Computed values

PBEsol ΔSCF on r²SCAN+rVV10 geometries gives a C atom (in C2H5Zn; bonded to 2 H, C and Zn) of the adsorbed product of the step ZnEt2 → ZnEt* + Et* on clean (110) surface of molybdenum (coverage 0.89 per nm²) (remark: not checked against measurements; the product may have lower forms; a charge-transfer final state, so the main line may lie higher) a core-level C 1s binding-energy shift (relative to C bonded to 2 H, C and Zn in gaseous ZnEt2, after adding the adsorbate-free surface's work function) of -1.57 eV. r²SCAN-D4/SMD//B3LYP-D4 gives the Ge–H bond-breaking reaction of Ge(SiH3)2(OH)–H, a cluster model for SiGe, with OH⁻(aq) (3 further explicit waters, etchant at 1 mol/L, a second alternative to the lowest path found, direct path with no adduct) (remark: this method missed its lab check; ωB97M-V's barriers for Ge and SiGe are far above those from measured etch rates) an activation free energy at 25 °C (largest rise from the reactants or any earlier minimum) of 95.0 kJ mol⁻¹. r²SCAN+rVV10 gives one H2O molecule in amorphous SiO2 with one OH group per six Si atoms (Si36O75H6 model) (at one cell's bottleneck, in a ring of 7 Si and 7 O atoms, centred 1.8 Å from the nearest atom of the undisturbed glass, closest contact H to O 1.76 Å, at the transition state) (remark: the glass is a bond-switching model; a lower path may be missing) a net Bader charge on the molecule of -0.03 e, a length of the molecule's longest bond of 0.982 Å, a maximum host-atom displacement of 0.54 Å and a strain energy E_strain of the host glass of 1.81 eV. DFT (r2SCAN) gives an H atom (neighbours Zn at 1.70 Å (which has 4 O), In at 1.82 Å (4 O); nearest O at 2.44 and 2.82 Å) at an O vacancy holding one H (charge 0; as H on metal; the missing O was bonded to 2 In, 1 Ga and 1 Zn; nearest metals In at 1.6 Å, Ga at 2.3 Å, Zn at 2.3 Å, In at 2.4 Å and Ga at 3.4 Å) in a-InGaZnO4 (cooling rate 3 K/ps) (remark: a learned potential made the glass; it may ionize in a larger cell; this form is never the stable one in HSE06) a site-projected s spin magnetisation (PAW sphere) of 0.026 electrons. ωB97M-V/C-PCM//B3LYP-D4 predicts that aqueous-phase oxidation by peroxyacetic acid of the Si-Si bond in silicon modeled as a SiH(SiH3)2-SiH3 cluster (3 further explicit waters, etchant at 1 mol/L, one-step oxidation) (remark: this method missed its lab check) has a free energy of the pre-reaction complex with respect to the isolated reactants at 25 °C of 31.9 kJ mol⁻¹, a Gibbs energy of the transition state relative to the separated reactants (2 Si-O bonds form, Si-Si breaks, O-O breaks and 2 H transfers, 25 °C) of 121.2 kJ/mol and a G_rel of the product complex (25 °C, reference: infinitely separated reactants) of -449.2 kJ mol⁻¹. PBE0-D3(BJ)//ωB97X-D3(BJ) gives gaseous LaCl2Br (name: bromodichlorolanthanum) a vertical ionisation energy (VIE) of 10.31 eV. HSE06 (partly with r²SCAN force constants) + T-matrix gives interstitial silicon (Si(i)) in wurtzite aluminum nitride (P6_3mc, no. 186) (charge +4) (remark: not checked against measurements; the defect's scattering is probably a little low; a weak resonance can come from the cell's size; rough, as an atom is too loosely held to be harmonic) a resonant frequency of phonon–defect scattering of 1.8 THz. DD-r²SCAN predicts that a substitutional cadmium dopant (Cd(Si)) in diamond cubic silicon (Fd-3m, no. 227) (in its lowest form at each charge) (remark: the spin is unsure) has an isotropic elastic dipole in charge state +1 with the Fermi level at the VBM (positive for lattice expansion) of 6.8 eV.